First-principles data

At the GGA-PBE level, Ge3Si5 (P3m1) (-3% biaxial strain in the (0001) plane, other dimensions held) shows a strain energy of 26.98 meV per atom and a direction-averaged in-plane stress σ$_{ip}$ (positive for tension) of -7.079 GPa.
According to r²SCAN, Cu2PbO2 (C2/c) (-2.25% biaxial strain in the (010) plane) has a strain energy of 4.643 meV per atom and a direction-averaged in-plane stress σ$_{ip}$ (positive for tension) of -2.130 GPa.
At the PET-MAD-S 1.6 (machine-learned potential) level, ordered Hf$_{0.25}$Zr$_{0.25}$Ti$_{0.5}$O$_2$ (C222) (+1.5% biaxial strain parallel to (001)) shows a strain energy of 3.306 meV per atom and a direction-averaged in-plane stress σ$_{ip}$ (positive for tension) of 2.789 GPa.
According to PET-OMAD-S (machine-learned potential), β-Si$_3$N$_4$ (P6$_3$/m) (ε$_{biax}$ = -2.25% in the (10$\bar{1}$0) plane, all other strains zero) has a strain energy of 19.24 meV per atom and a direction-averaged in-plane stress σ$_{ip}$ (positive for tension) of -13.66 GPa.
According to PBE+D3(BJ), HfSSe (P2/m) (-1.5% biaxial strain parallel to (100)) has a strain energy of 5.330 meV per atom and a direction-averaged in-plane stress σ$_{ip}$ (positive for tension) of -2.461 GPa.
According to optB88-vdW, ordered Ba$_{0.5}$Sr$_{0.5}$ZrO$_3$ (Fm$\bar{3}$m) (shear strain of +1.12% between the [110] and [001] directions) has a strain energy of 0.492 meV per atom and a shear stress σ$_s$ of 0.946 GPa.
At the WC level, ordered Si$_{0.5}$Ge$_{0.25}$Sn$_{0.25}$ (Pmm2) (-2.4% biaxial strain parallel to (001)) shows a strain energy of 10.80 meV per atom and a direction-averaged in-plane stress σ$_{ip}$ (positive for tension) of -2.960 GPa.
At the SevenNet-0 (machine-learned potential) level, IrCo$_5$ (C2/m) (+1.5% uniaxial deformation along [100]) shows a strain energy of 1.770 meV per atom and a uniaxial stress (tension positive) of 3.262 GPa.
According to EAM (force field), MoCo$_2$ (Fd$\bar{3}$m) (-2.4% biaxial strain parallel to (001)) has a strain energy of 11.42 meV per atom and a direction-averaged in-plane stress σ$_{ip}$ (positive for tension) of -6.011 GPa.
According to PET-OMat-S (machine-learned potential), Zr$_5$CN$_4$ (C2/m) (ε$_{biax}$ = +1.6% in the (100) plane, all other strains zero) has a strain energy of 10.67 meV per atom and a direction-averaged in-plane stress σ$_{ip}$ (positive for tension) of 8.357 GPa.
At the PET-OMat-S (machine-learned potential) level, ordered Mg$_{0.375}$Zn$_{0.625}$S$_{0.125}$Se$_{0.875}$ (Pm) (+1.5% biaxial strain parallel to (010)) shows a strain energy of 3.310 meV per atom and a direction-averaged in-plane stress σ$_{ip}$ (positive for tension) of 1.440 GPa.
According to MACE-MPA-0 (machine-learned potential), orthorhombic tridymite (SiO$_2$) (C222$_1$) (+1% uniaxial deformation along [100]) has a strain energy of 0.325 meV per atom and a uniaxial stress (tension positive) of 0.659 GPa.
At the MACE-MPA-0 (machine-learned potential) level, Ti$_3$Co$_2$Al$_2$ (C2/m) (ε$_{biax}$ = +1.5% in the (001) plane, all other strains zero) shows a strain energy of 6.037 meV per atom and a direction-averaged in-plane stress σ$_{ip}$ (positive for tension) of 4.360 GPa.
At the rev-vdW-DF2 level, Pb$_4$Sb$_2$S$_5$Te$_2$ (R$\bar{3}$m) (-0.8% uniaxial deformation along [1$\bar{1}$00]) shows a strain energy of 0.351 meV per atom and a uniaxial stress (tension positive) of -0.486 GPa.
At the GFN1-xTB (tight binding) level, ordered PbSe$_{0.5}$Te$_{0.5}$ (R$\bar{3}$m) (+0.5% biaxial strain parallel to (0001)) shows a strain energy of 0.366 meV per atom and a direction-averaged in-plane stress σ$_{ip}$ (positive for tension) of 0.412 GPa.
At the GGA-PBEsol level, ordered Cd$_{0.5}$Zn$_{0.5}$Sn$_{0.5}$Ge$_{0.5}$O$_3$ (R3) (shear strain of +1.8% between the [0001] and [1$\bar{1}$00] directions) shows a strain energy of 0.305 meV per atom and a shear stress σ$_s$ of 0.471 GPa.
According to GFN1-xTB (tight binding), zinc-blende Si$_{0.5}$Ge$_{0.5}$ (+3.6% biaxial strain parallel to (110)) has a strain energy of 26.03 meV per atom and a direction-averaged in-plane stress σ$_{ip}$ (positive for tension) of 4.686 GPa.
According to GGA-PBE, Si$_4$GeC$_3$ (P$\bar{4}$3m) (-3% biaxial strain parallel to (110)) (remark: doubtful) has a strain energy of 27.51 meV per atom.
According to PET-OMat-S (machine-learned potential), tetragonal PbTiO$_3$ (P4mm) (-1.5% biaxial strain parallel to (110)) (remark: doubtful: it relaxed to a cell whose proportions differ from the given one's by over 8%) has a strain energy of 3.125 meV per atom and a direction-averaged in-plane stress σ$_{ip}$ (positive for tension) of -2.476 GPa.
According to GGA-PBEsol, YSc$_3$InN$_5$ (R3m) (+3.6% biaxial strain parallel to (0001)) has a strain energy of 39.34 meV per atom and a direction-averaged in-plane stress σ$_{ip}$ (positive for tension) of 13.85 GPa.
According to MACE-MPA-0 (machine-learned potential), Hg6Si2O7 (C2/m) (-1% biaxial strain in the (010) plane) has a strain energy of 1.731 meV per atom and a direction-averaged in-plane stress σ$_{ip}$ (positive for tension) of -1.513 GPa.
According to MACE-MPA-0+D3(BJ) (machine-learned potential), ordered Hf$_{0.5}$Zr$_{0.5}$SSe (P$\bar{3}$m1) (+2% uniaxial deformation along [1$\bar{1}$00]) has a strain energy of 3.400 meV per atom and a uniaxial stress (tension positive) of 2.291 GPa.
At the PET-OMAD-S (machine-learned potential) level, cubic CsPbF$_3$ (+0.75% biaxial strain parallel to (001)) shows a strain energy of 0.756 meV per atom and a direction-averaged in-plane stress σ$_{ip}$ (positive for tension) of 0.713 GPa.
According to EDIP (force field), 4H-SiC (-0.8% biaxial strain parallel to (0001)) has a strain energy of 2.145 meV per atom and a direction-averaged in-plane stress σ$_{ip}$ (positive for tension) of -4.175 GPa.